Calculated properties

transition-state theory on r2SCAN+rVV10 gives the reaction [C8H18O3P]* + Ru(tmm)(CO)3 → [C8H18O3P]Ru(tmm)(CO)2* + CO (Ru(tmm)(CO)3 = tricarbonyl(trimethylenemethane)ruthenium) at a full inhibitor layer of octylphosphonic acid (bound by OctPO3H2 → PC8H18O3* + ½ H2; 5.4 per nm²) on bare Cu(111) (1.48 nm² cell, gas at 10 Pa) (remark: not checked against measurements; an inhibitor lifts off the surface, over an unknown barrier; from a constrained structure, not a true saddle; with estimated vibrations) a log10 of the prefactor of the reaction from the adsorbed state in s⁻¹ at 250 °C of 12.6 and a lg(k/s⁻¹) for the reaction starting from the adsorbed state, 250 °C of -49.1.